* tetragonal Sr₂BaIn (P4mm): AM05 (remark: doubtful: it relaxed to a cell whose proportions differ from the given one's by over 8%) volume per atom 42 Å3/atom